Computed values

formula  space group  case  functional  result
first intermediate in the aqueous cleavage of the Ti-O bond of Ti(OH)3-OTi(OH)3 (a cluster model of TiO2) by H2O2 (keeping its O-O bond)  -  3 further explicit waters, etchant at 1 mol/L, a path on which the metal first binds the new group; at this point: with the bond whole and a new group other than water on the metal  B3LYP-D4/C-PCM  titanium–oxygen separation along the bond to the leaving group 1.832 Å
the second intermediate in the aqueous cleavage of the Ti-O bond of Ti(OH)2F-OTi(OH)3 (a cluster model of TiO2) by F⁻  -  3 further explicit waters, etchant at 1 mol/L, a path on which the metal first binds the new group; at this point: with the bond whole and a new group other than water on the metal  B3LYP-D4/C-PCM  titanium–oxygen separation along the bond to the leaving group 2.037 Å
third intermediate in the aqueous cleavage of the Ti-O bond of Ti(OH)3-OTi(OH)3 (a cluster model of TiO2) by HF2⁻  -  3 further explicit waters, etchant at 1 mol/L, a path on which the metal first binds the new group; at this point: with the bond whole and a new group other than water on the metal  B3LYP-D4/C-PCM  titanium–oxygen separation along the bond to the leaving group 2.032 Å
third transition state in the aqueous cleavage of the Ti-O bond of Ti(OH)3-OTi(OH)3 (a cluster model of TiO2) by HF2⁻ with NH4⁺  -  3 further explicit waters, etchant at 1 mol/L, its parts already together, a path on which the metal first binds the new group; at this point: Ti-O breaks  B3LYP-D4/C-PCM  titanium–oxygen separation along the bond to the leaving group 3.247 Å; unsigned wavenumber of the imaginary mode 63 1/cm
second intermediate in the aqueous cleavage of the Ti-O bond of Ti(OH)3-OTi(OH)3 (a cluster model of TiO2) by two HF  -  3 further explicit waters, etchant at 1 mol/L, its parts already together, a path on which the metal first binds the new group; at this point: with the bond whole and a new group other than water on the metal  B3LYP-D4/C-PCM  titanium–oxygen separation along the bond to the leaving group 1.790 Å; d(Ti–F) of the new bond 1.825 Å; bond angle between the newly attached and departing groups 122 °
gaseous TiOF2⁺  -  doublet, cation of: difluorooxotitanium  ωB97X-D3(BJ)  Ti–O separation 1.769 Å; central atom–ligand distance d(Ti–F) 1.696 Å; F-Ti-F bond angle 120 °; angle between the Ti–F and Ti–O bonds 112 °
TS2 (Ti(OH)3-OTi(OH)3 + H3PO4, Ti–O cleavage, TiO2 cluster model, aq.)  -  3 further explicit waters, etchant at 1 mol/L, a path on which the metal first binds the new group; at this point: Ti-O forms  B3LYP-D4/C-PCM  titanium–oxygen separation along the bond to the leaving group 1.792 Å; unsigned wavenumber of the imaginary mode 65 1/cm; titanium–oxygen separation along the forming bond 3.010 Å; angle θ between the incipient bond and the bond to the leaving group (LG) 85 °
gaseous Ti(OMe)4(AsH3)  -  -  PBE0-D3(BJ)  Ti-O bond length (central atom to ligand) 1.792 Å; Ti-As bond length (central atom to ligand) 3.836 Å; IAO atomic charge at the Ti centre 1.50 e; q_Bader(Ti), central atom 2.32 e
fifth transition state in the aqueous cleavage of the Ti-O bond of Ti(OH)3-OTi(OH)3 (a cluster model of TiO2) by H2O2 (keeping its O-O bond)  -  3 further explicit waters, etchant at 1 mol/L, a path on which the metal first binds the new group; at this point: Ti-O breaks  B3LYP-D4/C-PCM  titanium–oxygen separation along the bond to the leaving group 2.903 Å; unsigned wavenumber of the imaginary mode 81 1/cm
the fourth transition state in the aqueous cleavage of the Ti-O bond of Ti(OH)2F-OTi(OH)3 (a cluster model of TiO2) by H2O2 (keeping its O-O bond)  -  3 further explicit waters, etchant at 1 mol/L, a path on which the metal first binds the new group; at this point: H transfer  B3LYP-D4/C-PCM  titanium–oxygen separation along the bond to the leaving group 1.899 Å; unsigned wavenumber of the imaginary mode 756 1/cm
gaseous Ti(OEt)2  -  name: diethoxotitanium  ωB97X-D3(BJ)  central atom–ligand distance d(Ti–O) 1.821 Å; O-Ti-O bond angle 166 °
the gas-phase protolysis TiCpCl3 + HCOOH → Ti(HCOO)CpCl2 + HCl  -  -  ωB97X-D3(BJ)  r_Ti–O (new bond in product 1) 1.83 Å; Ti-O Mayer BO (bond formed, product 1) 0.88; Hirshfeld stockholder charge on the first product's titanium atom 0.42 e; H–Cl internuclear separation for the new bond in the second-listed product 1.28 Å; MBO(H–Cl) for the new bond in the second product 0.99
gaseous Ti(OEt)3⁺  -  singlet, cation of: triethoxotitanium  ωB97X-D3(BJ)  central atom–ligand distance d(Ti–O) 1.729 Å; O-Ti-O bond angle 115 °
second intermediate species formed as HCl splits the titanium–oxygen bond of TiF3-OTi(OH)3 (a cluster mimicking TiO2) in aqueous solution  -  3 further explicit waters, etchant at 1 mol/L, its parts already together, a path on which the metal first binds the new group; at this point: with the bond whole and a new group other than water on the metal  B3LYP-D4/C-PCM  titanium–oxygen separation along the bond to the leaving group 2.109 Å; d(Ti–Cl) of the new bond 2.364 Å; bond angle between the newly attached and departing groups 88 °
the second transition state in the aqueous cleavage of the Ti-O bond of Ti(OH)2F-OTi(OH)3 (a cluster model of TiO2) by H3PO4  -  3 further explicit waters, etchant at 1 mol/L, a path on which the metal first binds the new group; at this point: H transfer  B3LYP-D4/C-PCM  titanium–oxygen separation along the bond to the leaving group 1.988 Å; unsigned wavenumber of the imaginary mode 576 1/cm
second transition state in the aqueous cleavage of the Ti-O bond of Ti(OH)3-OSi(OH)3 (a cluster model of a silicate of Ti) by H3PO4  -  3 further explicit waters, etchant at 1 mol/L, a path on which the metal first binds the new group; at this point: H transfer  B3LYP-D4/C-PCM  titanium–oxygen separation along the bond to the leaving group 2.048 Å; unsigned wavenumber of the imaginary mode 495 1/cm
the first transition state in the aqueous cleavage of the Ti-O bond of Ti(OH)3-OTi(OH)3 (a cluster model of TiO2) by two HF  -  3 further explicit waters, etchant at 1 mol/L, its parts already together, a path on which the metal first binds the new group; at this point: Ti-F forms  B3LYP-D4/C-PCM  titanium–oxygen separation along the bond to the leaving group 1.818 Å; unsigned wavenumber of the imaginary mode 38 1/cm; titanium–fluorine separation along the forming bond 2.833 Å; angle θ between the incipient bond and the bond to the leaving group (LG) 74 °
gaseous TiOCl2⁺  -  doublet, cation of: dichlorooxotitanium  ωB97X-D3(BJ)  Ti–O separation 1.546 Å; central atom–ligand distance d(Ti–Cl) 2.273 Å; Cl-Ti-Cl bond angle 71 °; angle between the Ti–Cl and Ti–O bonds 112 °
iridium  Fm-3m  complex of substitutional Ti_Ir with off-centre O_Ir, 108-atom host supercell  r2SCAN meta-GGA  Ti–O interatomic distance (most energetically favourable geometry identified) 1.87 Å
third transition state for Ti–O bond cleavage in Ti(OH)3-OTi(OH)3 (TiO2 cluster model) by H3PO4 in water  -  3 further explicit waters, etchant at 1 mol/L, a path on which the metal first binds the new group; at this point: H transfer  B3LYP-D4/C-PCM  titanium–oxygen separation along the bond to the leaving group 1.975 Å; unsigned wavenumber of the imaginary mode 747 1/cm
the gas-phase protolysis TiF4 + CH3CH(CH3)OH → Ti(CH3CH(CH3)O)F3 + HF  -  -  ωB97X-D3(BJ)  r_Ti–O (new bond in product 1) 1.74 Å; Ti-O Mayer BO (bond formed, product 1) 1.10; Hirshfeld stockholder charge on the first product's titanium atom 0.75 e; H–F internuclear separation for the new bond in the second-listed product 0.93 Å; MBO(H–F) for the new bond in the second product 0.97
gaseous TiOI2  -  name: diiodooxotitanium  ωB97X-D3(BJ)  Ti–O separation 1.572 Å; central atom–ligand distance d(Ti–I) 2.554 Å; I-Ti-I bond angle 129 °; angle between the Ti–I and Ti–O bonds 116 °
gaseous TiOI2⁻  -  doublet, anion of: diiodooxotitanium  ωB97X-D3(BJ)  Ti–O separation 1.625 Å; central atom–ligand distance d(Ti–I) 2.693 Å; I-Ti-I bond angle 122 °; angle between the Ti–I and Ti–O bonds 119 °
gaseous Ti(OMe)⁺  -  triplet, cation of: methoxotitanium  ωB97X-D3(BJ)  Ti–O separation 1.720 Å